Simulation summary

rubidium strontium antimonide (RbSrSb) (P4/nmm, No. 129) by vdW-DF2 → calculated band gap 0.90 eV
intermetallic FeCoNi₃(1 0 0) surface (I4mm, No. 107), 7.4 Å film by r²SCAN → calculated band gap 0.00 eV
Ni₃PtSi₄Ge₄ (I4/mmm, No. 139) by GGA-PBEsol → calculated band gap 0.00 eV
laurionite-type BaHOCl(0 1 0) surface, 9.5 Å film by TASK (remark: doubtful: the result may have an error that comes from the set-up or the analysis) → calculated band gap 5.86 eV